Calculated properties

a-Ta2O5 (4.7 OH/nm²), reaction O-H* + RuCp2 → O-Ru(C5H5)* + CpH (RuCp2 = bis(cyclopentadienyl)ruthenium), A = 1.27 nm², P = 10 Pa by transition-state theory on HSE06-D3(BJ)//r2SCAN+rVV10 (remark: not checked against measurements; one patch of a glass that a learned potential made; the slab has a lower form) -> Ea for desorption of the gaseous product (Arrhenius, 250 °C) 1.19 eV, log10 of the first-order rate constant for desorption of the gaseous product in s⁻¹ at 250 °C 6.7
Si(100)-(2×1), with one H on each dimer atom, reaction Si-H* + HfCp(OMe)3 → Si-Hf(C5H5)(OMe)2* + MeOH (HfCp(OMe)3 = (cyclopentadienyl)trimethoxohafnium), 1.18 nm² cell, gas at 10 Pa by transition-state theory on optB88-vdW//r2SCAN+rVV10 (remark: r2SCAN+rVV10 missed its lab check on sticking probabilities; with estimated vibrations) -> log10 of the net rate per site in s⁻¹ at 150 °C, ignoring competing reactions -11.0, log10 of the net rate per site in s⁻¹ at 250 °C, ignoring competing reactions -9.7, log10 of the net rate per site in s⁻¹ at 350 °C, ignoring competing reactions -8.8, log10 of the net rate per site in s⁻¹ at 450 °C, ignoring competing reactions -8.1
Mo(110), with half a layer of O in threefold hollows (2×1), surface Mo atom (bonded to 2 O and 10 Mo, and to C of the adsorbate; 1.0 Å below the adsorbate-free surface's top heavy atom) beside reacted AlEt3 (split into C4H10Al (on O) and C2H5 (on Mo)), coverage 0.89 per nm² by r2SCAN+rVV10 (remark: other products may be lower) -> shortest Mo-O bond distance 2.04 Å, maximum Mo–O bond length 2.23 Å, Mo-Mo bond length (min) 2.56 Å, maximum Mo–Mo bond length 3.23 Å, Mo–C(ads) bond length 2.44 Å
reaction Mo(Cp)* → Mo(cyclo[CCHCHCHCH])* + H* on Si-terminated hexagonal MoSi2(10-11) by rev-vdW-DF2 -> stretched C-H bond length in the TS geometry (bond breaking) 1.45 Å, abs(ν_imag) at the TS, rigid slab 1458 cm⁻¹, net charge on the adsorbate at the saddle point (Bader partitioning) -0.27 e, ZPE correction to Ea,fwd -0.19 eV
anatase TiO2 supercell of 16 formula units with 1 Y and 1 Ta substituting for Ti, minimum-energy configuration among those examined, symmetry P1, at zero applied stress, ideal anatase axes ordered a ≤ b by PBEsol on r2SCAN+rVV10 geometries (remark: this method missed its lab check) -> electronic dielectric constant along a 6.39, high-frequency dielectric constant along b 6.42, high-frequency relative permittivity parallel to the c axis 5.87
pristine bixbyite In2O3(111) surface, reaction InCl3(PEt3)* + 3 H* (on O) → In vacancy holding 3 H + InCl3(PEt3)(g) at a top In atom (originally bonded to 5 O), surface area of 1.78 nm² per cell by ωB97M-V//r2SCAN+rVV10 (remark: not checked against measurements; a state may be metastable; the last uptake includes an O atom's return to its site) -> energy cost of releasing the etch product from the surface into the gas phase 2.98 eV
cubic lead(II) telluride (Fm-3m, No. 225), mode I cleavage on (110), lead and tellurium in the top layer of each fracture surface, split between planes spaced 2.31 Å apart by DFT (r2SCAN) -> traction at a rigid opening displacement of 0.15 Å 2.61 GPa, traction at a rigid opening displacement of 0.3 Å 4.24 GPa, traction at a rigid opening displacement of 0.45 Å 5.12 GPa, traction at a rigid opening displacement of 0.6 Å 5.46 GPa, traction at a rigid opening displacement of 0.66 Å 5.49 GPa, traction at a rigid opening displacement of 0.8 Å 5.37 GPa
Co(CH2CHCH2) adsorbed on Co/Si-terminated CoSi(100) precovered with 15.4 Si per nm², 1.17 nm² cell by r2SCAN+rVV10//rev-vdW-DF2 (remark: the same calculation in rev-vdW-DF2 missed its lab check on clean surfaces; the surface itself rearranges; the layer rearranges into a higher form than its reference, and a lower one may exist; the slab's lower magnetic state isn't used) -> formation energy relative to Co(s), CH4(g) and H2(g) 1.94 eV, change in E_ads with respect to the pristine surface (positive = less strongly bound) -0.85 eV
the aqueous equilibrium [Zr(H3SiO4)(OH)3(H2O)2] + H4SiO4 ⇌ [Zr(H3SiO4)2(OH)2(H2O)3], ligand, in any protonation state: silicate by LC-ωPBE-D3(BJ)/SMD//B3LYP-D4 with no outer waters (remark: not checked against measurements, and ωB97M-V/SMD's mean absolute error on binding constants is 8.1 log units) -> log K at 25 °C -0.8
H incorporated interstitially at a (111) twin boundary (TB) in MnP-type NiSi, 0.88 solute atoms/nm² by PBEsol + Landauer transport (remark: the same calculation in r2SCAN missed its lab check on pure metals' clean boundaries; may not be converged) -> ΔRA relative to the clean boundary 0.030 fΩ m², specific resistance (resistance × area) 1.50 fΩ m², 1 − T̄ (T̄ = mean electron transmission probability) 48.3 %, G/A (Landauer) 0.3213 ×10¹⁵ S/m²
methyl-terminated amorphous SiO2 with residual OH (2.8 Si-CH3 and 1.4 OH per nm²), a model of SiOCH, reaction O-H* + TaCl5 → O-TaCl4* + HCl at a full inhibitor layer of (dimethylamino)trimethylsilane (bound by SiMe3(NMe2) + H* → SiC3H9* + C2H7N; 0.7 per nm²), A = 1.45 nm², P = 10 Pa by transition-state theory on rev-vdW-DF2//r2SCAN+rVV10 (remark: not checked against measurements; one patch of a glass that a learned potential made; the slab may have a lower form; with estimated vibrations) -> log10 of the net rate per site in s⁻¹ at 250 °C, ignoring competing reactions -15.0, log10 of the net rate per site in s⁻¹ at 400 °C, ignoring competing reactions -11.9, log10 of the net rate per site in s⁻¹ at 550 °C, ignoring competing reactions -9.8
2H-aluminum nitride, W incorporated on the Al sublattice, charge state +1, 2 unpaired electrons, free-carrier scattering neglected, defect concentration 1 × 10²⁰ cm⁻³ by PBEsol (partly with r2SCAN force constants) + T-matrix and Boltzmann transport (remark: the same calculation in r2SCAN missed its lab check on dopants that give free carriers; the defect's scattering is probably a little low; leaves out scattering by the defect's spin or reorientation) -> average defect scattering rate of 2 THz phonons from the force-constant difference alone 0.63 ns⁻¹, average defect scattering rate of 3 THz phonons from the force-constant difference alone 3.9 ns⁻¹, average defect scattering rate of 4 THz phonons from the force-constant difference alone 18 ns⁻¹, average defect scattering rate of 6 THz phonons from the force-constant difference alone 96 ns⁻¹, average defect scattering rate of 8 THz phonons from the force-constant difference alone 68 ns⁻¹, average defect scattering rate of 12 THz phonons from the force-constant difference alone 55 ns⁻¹